When Cu3BSe4 (I-42m) is calculated with phonons alone in r²SCAN, at 300 K, the mean free path of electrons at 300 K in r2SCAN, with any correction for spin-orbit coupling is 7.6 nm and the phonon-limited resistivity at 300 K in r2SCAN, with any correction for spin-orbit coupling is 32.47 μΩ cm. We ran phonons alone in r²SCAN, at 300 K on Co₂GaGe₂ (No. 164) and found that its mean free path of electrons at 300 K in r2SCAN, with any correction for spin-orbit coupling is 14.3 nm and its phonon-limited resistivity at 300 K is 12.46 μΩ cm.